HfZr₃Pt₂ (P4mm, No. 99) | DFT (r2SCAN) | lowest optical phonon frequency at Γ (imaginary shown as negative) 69.17 cm-1
Mg₂Sc₂MoWO₈ (C2/m, No. 12) | hybrid DFT (HSE06) (remark: not the ground state) | lowest optical phonon frequency at Γ (imaginary shown as negative) -213.1 cm-1
TiNbVW (F4̄3m, No. 216), P = 4.5 GPa | DFT (r2SCAN) | lowest optical phonon frequency at Γ (imaginary shown as negative) 171.2 cm-1
In2PdNi (P4/mmm), +4.5% shear strain between [001] and [100] | hybrid DFT (HSE06) | lowest optical phonon frequency at Γ (imaginary shown as negative) 56.02 cm-1
Al₂NP (P4̄m2, No. 115) | hybrid DFT (HSE06) | lowest optical phonon frequency at Γ (imaginary shown as negative) 122.8 cm-1
Au2Cu (I4/mmm) | MACE-MPA-0 (machine-learned potential) | lowest optical phonon frequency at Γ (imaginary shown as negative) 64.41 cm-1
ZrPtAg (I4mm, No. 107) | HISS | lowest optical phonon frequency at Γ (imaginary shown as negative) 118.3 cm-1
Zn2SnGeN4 (I-4), -1% uniaxial strain along [001] | DFT-PBEsol | lowest optical phonon frequency at Γ (imaginary shown as negative) 150.9 cm-1 | lattice thermal conductivity (κxx + κyy + κzz)/3 at 300 K 44.41 W/(m·K) | κ_lat ⊥ c at 300 K 43.35 W/(m·K) | lattice thermal conductivity in the c direction at 300 K 46.53 W/(m·K) | mean phonon thermal conductivity κph at 300 K, excluding phonon-isotope scattering 48.30 W/(m·K)